DFT results

## CuPSe in #62
MACE-MPA-0 (machine-learned potential) results
volume: 19.7 Å3/atom